ordered In₁.₇₅Ga₀.₂₅O₃ (space group C2/c, #15); r²SCAN; energy above the hull (EAH): 19 meV per atom; E_coh per atom: 4.55 eV per atom; density: 6.98 g/cc